Crystal	Symmetry	System	Theory	Remark	Result
an As vacancy with added 2 H near the interface of Al2O3 on As-terminated GaAs(001)	-	0.7 Å into the GaAs from interface 1, the upper As-terminated (001) face of GaAs against Al2O3	r2SCAN	one site in one model; shallow levels aren't counted	thermodynamically stable charge state for EF at the GaAs valence band maximum 1 e; charge state with the lowest formation energy for EF at the CBM of GaAs -1 e
bixbyite Y2O3	-	native O interstitial (O(i)), net spin 1 μB at charge -1 and 0 μB at charge -2	DD-r2SCAN	one charge is never the lowest (negative U); the host also self-traps holes; such barriers missed their lab check, and real ones can be far lower	Eb (Marcus), hole capture, q = -2 0.11 eV
amorphous oxide with a metal composition of In:Ga:Zn = 1:4:1	-	O atom (bonded to 1 In, 2 Ga and 1 Zn; 2.89 Å from the defect) at an O vacancy (charge 0; the missing O was bonded to 2 Ga; nearest metals Ga at 1.7 Å, Ga at 1.7 Å, Zn at 2.7 Å, Ga at 2.9 Å and Zn at 3.1 Å)	r2SCAN	not checked against measurements; a learned potential made the glass; with the core hole its sign may differ	O 1s binding energy shift without final-state effects, relative to the O average in the defect-free film -0.02 eV; change in the atom's initial-state O 1s binding energy on introducing the defect -0.05 eV
Bi solute atom in the Σ9 (114)/[1-10] symmetric tilt GB of face-centred cubic Cu	-	most stable site, one solute atom per 1.08 nm²	r2SCAN	-	distance between the bismuth solute and its closest copper neighbor 2.67 Å; Bader charge of the bismuth solute 0.17 e; Voronoi cell volume of the Bi solute 14.8 Å^3
SiCl3N(CH3)2* → N(CH3)2* + SiCl3* on the Mo/Si-terminated tetragonal MoSi2(110) surface	-	-	rev-vdW-DF2	not checked against measurements	ΔE_rxn (species adsorbed separately) -0.12 eV
clean (111) surface of iridium	-	band of the skeletal bend at CH bonded to two C and Ir (mixed with the Ir-C stretch of CH bonded to two C and Ir; the 2nd highest in wavenumber of 4 such; one mode per cell) at the reacting site after the step RuCp2 → Ru(C5H5)* + C5H5*, 1.0 nm² cell	r2SCAN+rVV10	not checked against measurements; the product may have lower forms	per-cell infrared absorption intensity for light polarized normal to the surface 0.0 km/mol
S vacancy plus F close to the interface between amorphous Al2O3 and a MoS2 monolayer	-	1.5 Å into the monolayer MoS2 from interface 1	HSE06+D3(BJ)	one site in one model; shallow levels aren't counted	lowest-energy charge state when the Fermi level lies at the monolayer MoS2 valence-band edge 1 e; net charge of the most stable defect state when the Fermi level is aligned with the CBM of the MoS2 monolayer -1 e
a 5-layer stack of MoS2 in AbA BcB AbA BcB CaC stacking	-	sites lettered from the bottom, anions in capitals	optB86b-vdW	not checked against measurements; this method probably binds layers somewhat too strongly	areal binding energy per interlayer interface 25.23 meV Å⁻²
oxygen vacancy with incorporated fluorine near the interface between amorphous ZrO2 and the amorphous SiO2 beneath it	-	1.2 Å into the amorphous ZrO2 from interface 1	HSE06	one site in one model; the defect moves or rebonds away from this site; a lower structure may be missing; includes a wider rearrangement of the stack; its depth differs with its charge; not checked against measurements	defect passivation energy, F2 molecule reference, mid-gap Fermi level of amorphous ZrO2 (negative = energy released) -3.75 eV; reaction energy for passivating the defect with HF and liberating 1/2 H2, Fermi level at the middle of the amorphous ZrO2 band gap (exothermic negative) -0.85 eV
4H-SiC(0001):OH (1 OH per top Si)	-	band of the antisymmetric C-H stretch of CH3 bonded to N (the lower in wavenumber of 2 such; 7 modes per cell) at the reacting site after the step O-H* + Hf(NMe2)4 → O-Hf(NMe2)3* + HNMe2, 1.0 nm² cell	rev-vdW-DF2	not checked against measurements; an idealized termination; the product may have lower forms	per-cell infrared absorption intensity for light polarized normal to the surface 65 km/mol
cubic ordered InAs0.25P0.75	#215	interstitial Ag (Ag(i)), an ordered alloy	HSE06	-	shortest Ag–P bond length, q = +1 2.61 Å
gallium phosphide GaP	-	P-on-Ga antisite (P(Ga)), charge +1, spin 1/2, about C3v symmetry, nucleus: P with 3 Ga at 2.34 to 2.35 Å and 1 P at 2.57 Å, with the most spin	r2SCAN on HSE06 geometries	-	net spin within the atom's Voronoi cell 0.384 electrons